{"compound": "Na₃IrO₄", "space_group": "Cmmm, #65", "method": "DFT-r2SCAN", "rms displacement of Na along the a axis at 298 K [Å]": 0.099, "b-axis RMS displacement of Na at 298 K [Å]": 0.126, "r.m.s. amplitude of thermal vibration of Na along the c-axis at T = 298 K [Å]": 0.096, "rms displacement of Ir along the a axis at 298 K [Å]": 0.063, "b-axis RMS displacement of Ir at 298 K [Å]": 0.062, "r.m.s. amplitude of thermal vibration of Ir along the c-axis at T = 298 K [Å]": 0.051}
{"compound": "rhombohedral BaTiO3", "space_group": "R3m", "method": "DFT-r2SCAN", "r.m.s. amplitude of thermal vibration of Ba along the c-axis at T = 298 K [Å]": 0.070, "√⟨u_⊥c²⟩ of Ba at 298 K [Å]": 0.072, "r.m.s. amplitude of thermal vibration of Ti along the c-axis at T = 298 K [Å]": 0.058, "√⟨u_⊥c²⟩ of Ti at 298 K [Å]": 0.066, "r.m.s. amplitude of thermal vibration of O along the c-axis at T = 298 K [Å]": 0.078, "√⟨u_⊥c²⟩ of O at 298 K [Å]": 0.080}
{"compound": "SmNiGa₂", "space_group": "Cmmm, #65", "method": "DFT-r2SCAN", "rms displacement of Sm along the a axis at 298 K [Å]": 0.087, "b-axis RMS displacement of Sm at 298 K [Å]": 0.081, "r.m.s. amplitude of thermal vibration of Sm along the c-axis at T = 298 K [Å]": 0.085, "rms displacement of Ni along the a axis at 298 K [Å]": 0.084, "b-axis RMS displacement of Ni at 298 K [Å]": 0.069, "r.m.s. amplitude of thermal vibration of Ni along the c-axis at T = 298 K [Å]": 0.084}
{"compound": "Pr2BC", "space_group": "C2/m", "method": "r²SCAN+rVV10", "rms displacement of C along the a axis at 298 K [Å]": 0.109, "b-axis RMS displacement of C at 298 K [Å]": 0.097, "r.m.s. amplitude of thermal vibration of C along the c-axis at T = 298 K [Å]": 0.090}
{"compound": "Ba₃Si₂B₆O₁₆", "space_group": "P1̄, #2", "method": "DFT-r2SCAN", "rms displacement of B along the a axis at 298 K [Å]": 0.073, "b-axis RMS displacement of B at 298 K [Å]": 0.075, "r.m.s. amplitude of thermal vibration of B along the c-axis at T = 298 K [Å]": 0.071, "rms displacement of O along the a axis at 298 K [Å]": 0.085, "b-axis RMS displacement of O at 298 K [Å]": 0.092, "r.m.s. amplitude of thermal vibration of O along the c-axis at T = 298 K [Å]": 0.088}
{"compound": "Na2PdS2", "space_group": "Cmc21", "method": "DFT-r2SCAN", "rms displacement of S along the a axis at 298 K [Å]": 0.092, "b-axis RMS displacement of S at 298 K [Å]": 0.118, "r.m.s. amplitude of thermal vibration of S along the c-axis at T = 298 K [Å]": 0.108}
{"compound": "BaLaCuTe2Se", "space_group": "Cmcm", "method": "r²SCAN+rVV10", "rms displacement of Ba along the a axis at 298 K [Å]": 0.097, "b-axis RMS displacement of Ba at 298 K [Å]": 0.110, "r.m.s. amplitude of thermal vibration of Ba along the c-axis at T = 298 K [Å]": 0.125, "rms displacement of La along the a axis at 298 K [Å]": 0.089, "b-axis RMS displacement of La at 298 K [Å]": 0.104, "r.m.s. amplitude of thermal vibration of La along the c-axis at T = 298 K [Å]": 0.089}
{"compound": "Ca₃MnN₃", "space_group": "Cmcm, #63", "method": "DFT-r2SCAN", "rms displacement of N along the a axis at 298 K [Å]": 0.083, "b-axis RMS displacement of N at 298 K [Å]": 0.084, "r.m.s. amplitude of thermal vibration of N along the c-axis at T = 298 K [Å]": 0.086}
{"compound": "TaON", "space_group": "C2/m", "method": "DFT-r2SCAN", "rms displacement of N along the a axis at 298 K [Å]": 0.063, "b-axis RMS displacement of N at 298 K [Å]": 0.082, "r.m.s. amplitude of thermal vibration of N along the c-axis at T = 298 K [Å]": 0.068}
{"compound": "PbSbF₇", "space_group": "P1̄, #2", "method": "r²SCAN+rVV10", "rms displacement of F along the a axis at 298 K [Å]": 0.127, "b-axis RMS displacement of F at 298 K [Å]": 0.131, "r.m.s. amplitude of thermal vibration of F along the c-axis at T = 298 K [Å]": 0.142}
{"compound": "Sr₂Co(BO₃)₂", "space_group": "C2/m, #12", "method": "r²SCAN+U", "rms displacement of Sr along the a axis at 298 K [Å]": 0.072, "b-axis RMS displacement of Sr at 298 K [Å]": 0.081, "r.m.s. amplitude of thermal vibration of Sr along the c-axis at T = 298 K [Å]": 0.090, "rms displacement of Co along the a axis at 298 K [Å]": 0.082, "b-axis RMS displacement of Co at 298 K [Å]": 0.068, "r.m.s. amplitude of thermal vibration of Co along the c-axis at T = 298 K [Å]": 0.076}
{"compound": "Ca4LuO(BO3)3", "space_group": "Cm", "method": "DFT-r2SCAN", "rms displacement of B along the a axis at 298 K [Å]": 0.079, "b-axis RMS displacement of B at 298 K [Å]": 0.082, "r.m.s. amplitude of thermal vibration of B along the c-axis at T = 298 K [Å]": 0.082, "rms displacement of O along the a axis at 298 K [Å]": 0.099, "b-axis RMS displacement of O at 298 K [Å]": 0.109, "r.m.s. amplitude of thermal vibration of O along the c-axis at T = 298 K [Å]": 0.103}